Calculated properties

A thin (110)-oriented layer of aluminum arsenide (with a thickness of about 14 Å) was studied in HSE06@PBE, where its calculated direct band gap equals 2.066 eV.
Within LDA, an isolated sheet of WSSe in P-3m1 (number of layers: 4) is found to have a cleavage energy of 0.2 J m⁻².
Li<sub>18</sub>Si<sub>5</sub>Ge<sub>3</sub> in P3m1 was studied in PW91, where its V/N equals 15 Å³ per atom.
The (001) surface of NaIn in Fd-3m (5.6 Å film) was studied in LDA, where its work function equals 3.3 eV.
Within HSE06@PBE, the (1 1 0) facet of zinc-blende aluminum phosphide in F-43m (7.7 Å slab) is found to have a CBM depth below vacuum of 4.2 eV.
The (1 1 0) facet of chromium niobate in I4<sub>1</sub>md (7.0 Å slab) was studied in PBE, where its highest spin moment of any atom equals 2.280 μ_B.
β-TaNO in P21/c was studied in r2SCAN, where its calculated band gap E<sub>g</sub> equals 2.3 eV. In experiments on it, the band gap is 2.4 eV.
The (010) surface of In2AlP3 in Imm2 (12.2 Å film) was studied in PBEsol, where its ionisation energy equals 5.3 eV.
The (1 1 0) facet of chalcopyrite copper gallium diselenide in I-42d (7.9 Å slab) was studied in LDA, where its CBM depth below vacuum equals 4.1 eV. Experiment gives CuGaSe2 (I-42d) an electron affinity of 4 eV.
Sn3Si5 in P-43m was studied in PBEsol, where its conduction-band effective mass equals 0.16 mₑ.
An isolated sheet of SnGeS<sub>2</sub>Se<sub>2</sub> in Pm (number of layers: 3) was studied in PBE+D3(BJ), where its cleavage energy equals 0.4 J m⁻².
Within PBEsol, the (100) surface of FeNiB2 in Pmn21 (7.7 Å film) (remark: doubtful) is found to have a work function of 5.2 eV.